Relaxed structures from a DFT study of a free-standing 0.62 nm diameter [0001] nanowire of Pt2Al3 (P-3m1); 10 atoms per repeat

They can include metastable forms, forms that only their symmetry keeps from distorting, and reference structures, such as a clean host or a free molecule. Many lattices were held, and may come from another functional.

A wire (6 Al and 4 Pt atoms), relaxed in PBEsol:
10
Lattice="5.1893 0 0 0 16.1 0 0 -8.05 13.943" pbc="T F F"
Al 0.263 4.17 4.658
Al 3.27 6.146 5.678
Pt 0.786 6.169 5.753
Pt 0.93 2.281 5.965
Al 3.432 2.437 6.055
Al 1.658 4.408 7.193
Pt 4.163 4.538 7.268
Al 0.263 2.095 8.254
Pt 0.786 4.042 9.437
Al 3.27 3.965 9.455

A wire (6 Al and 4 Pt atoms), relaxed in r2SCAN:
10
Lattice="5.1893 0 0 0 16.1 0 0 -8.05 13.943" pbc="T F F"
Al 0.301 4.173 4.652
Al 3.262 6.139 5.684
Pt 0.786 6.174 5.736
Pt 0.924 2.279 5.963
Al 3.424 2.447 6.06
Al 1.636 4.425 7.203
Pt 4.139 4.53 7.263
Al 0.301 2.089 8.259
Al 3.262 3.966 9.445
Pt 0.786 4.029 9.45
